{"formula": "hexagonal MgFe6P4", "sg": "P-6m2, No. 187", "case": "neutral Fe vacancy defect (4-fold site), cell size N_atoms = 33", "xc": "DFT (r2SCAN)", "remark": "doubtful: the average over energy may be far from the value at the Fermi level itself, and can even change the other way", "density of states within about 0.4 eV of the Fermi level [states/eV per atom]": 0.842}
{"formula": "TiSn4S5Se5", "case": "neutral Se vacancy defect (site 4 of 5) in a sheet, 30-atom supercell, referenced to the pure elements", "xc": "DFT (LDA)", "remark": "doubtful: it includes the strain energy of another functional's geometry", "formation energy [eV]": 1.28}
{"formula": "Sr3GeO", "sg": "Imma", "case": "Bi substituting for Ge, 1 in 8", "xc": "DFT (r2SCAN)", "lattice constant a [Å]": 7.145, "lattice constant b [Å]": 10.10, "lattice constant c [Å]": 7.180, "mean distance from the doped site to its 12 nearest neighbours [Å]": 3.661, "change in volume per atom [%]": 0.672}
{"formula": "LaPdCuSn2", "sg": "P21/m", "xc": "DFT (PBEsol)", "volume [Å³ per atom]": 21.5}
{"formula": "Hf4SiC2", "sg": "P21/m", "case": "Ge substituting for C, 1 in 8", "xc": "DFT (r2SCAN)", "substitution energy [eV]": 2.50}
{"formula": "tetragonal SrRhZn", "sg": "P4/nmm, No. 129", "case": "(1 0 0)-oriented surface, 11.2-Å-thick slab", "xc": "PET-OMAD-S (machine-learned potential)", "surface energy [J/m²]": 0.91}
{"formula": "HfAlC2", "sg": "P4/mmm", "case": "(110) surface, 11.3 Å film", "xc": "DFT (r2SCAN)", "work function [eV]": 4.29}
{"formula": "cubic K2NbRuO6", "sg": "Fm-3m, No. 225", "case": "neutral Nb vacancy defect, cell size N_atoms = 40", "xc": "mBEEF", "remark": "doubtful", "density of states within about 0.4 eV of the Fermi level [states/eV per atom]": 0.269}
{"formula": "trigonal CsC", "sg": "P31m, No. 157", "case": "neutral Cs vacancy defect (site 1 of 2), C-rich environment, 36 atoms per supercell", "xc": "DFT (LDA)", "remark": "doubtful: it includes the strain energy of another functional's geometry", "formation energy [eV]": 3.78}
{"formula": "FePt5", "sg": "P-62m", "case": "(10-10) surface, 8.2 Å film", "xc": "hybrid DFT (HSE06)", "magnetic moment [μB per atom]": 1.02}
{"formula": "trigonal La2PbI2", "sg": "P-3m1, No. 164", "case": "two-dimensional crystal, 2-layer", "xc": "HISS+SOC", "theoretical band gap [eV]": 0.25}
{"formula": "monoclinic HgIrCl6", "sg": "C2, No. 5", "xc": "vdW-DF-cx", "remark": "doubtful", "formation energy [eV per atom]": -0.78}